monoclinic ordered GaP0.75As0.25 [#8] was studied in PET-OMat-S (machine-learned potential), where its volume equals 21.6 Å³/atom.